Simulation summary

* gas-phase oxidative addition Ru(dmbd)(CO)2 + CH3OH → RuH(CH3O)(dmbd)(CO)2, dmbd: 2,3-dimethylbutadiene: PBE0-D3(BJ)//ωB97X-D3(BJ) (remark: the same calculation in ωB97M-V missed its lab check on transition metals' reaction enthalpies; a species has a lower, rearranged form; the path may end in a higher isomer of the product) enthalpy of reaction at 298 K 21.3 kJ/mol
* gas-phase reaction Bi(OMe)3 → BiH(OMe)2 + HCHO: PBE0-D3(BJ) (remark: not checked against measurements) reaction enthalpy at 298 K 132.5 kJ/mol, ΔS_rxn at 298 K and 1 bar 161 J/(mol K)
* gas-phase reaction ZrCl3(NHiPr) → ZrCl3(NH2) + propene: ωB97M(2)//PBE0-D3(BJ) (remark: not checked against measurements) reaction enthalpy at 298 K 83.0 kJ/mol
* gas-phase reaction Zn(NEt2)2 + H2S → Zn(NEt2)(SH) + HNEt2: PBE0-D3(BJ) (remark: not checked against measurements) reaction enthalpy at 298 K -76.8 kJ/mol, ΔS_rxn at 298 K and 1 bar 37 J/(mol K)
* gas-phase reaction Sn(NEt2)4 → Sn(NHEt)(NEt2)3 + C2H4: ωB97M-V//PBE0-D3(BJ) (remark: not checked against measurements) reaction enthalpy at 298 K 75.7 kJ/mol, reaction Gibbs free energy at 298 K and 1 bar 20 kJ/mol, reaction Gibbs free energy at 500 K and 1 bar -17 kJ/mol, reaction Gibbs free energy at 700 K and 1 bar -53 kJ/mol
* gas-phase reaction of W(CO)5 with CH4 giving the oxidative-addition product WH(CH3)(CO)5: ωB97M-V//ωB97X-D3(BJ) (remark: this method missed its lab check on transition metals' reaction enthalpies) enthalpy of reaction at 298 K 27.6 kJ/mol, ΔG_rxn (100 °C, 1 bar) 74.4 kJ/mol, ΔG_rxn (200 °C, 1 bar) 86.8 kJ/mol, ΔG_rxn (300 °C, 1 bar) 98.9 kJ/mol, ΔG_rxn (400 °C, 1 bar) 110.7 kJ/mol
* gas-phase reaction LaCp3 + NH3 → LaCp2(NH2) + CpH: ωB97M(2)//PBE0-D3(BJ) (remark: not checked against measurements) reaction enthalpy at 298 K 137.7 kJ/mol
* gas-phase reaction SiCl3(CH2CH2CH3) + Si(OH)(OSiH3)3 → SiCl2(OH)(CH2CH2CH3) + SiCl(OSiH3)3, second reactant: a molecular model of a lone silanol; surface modeled: silica: CCSD(T)//ωB97X-D3(BJ) (remark: not checked against measurements) enthalpy of reaction at 298 K -2.4 kJ/mol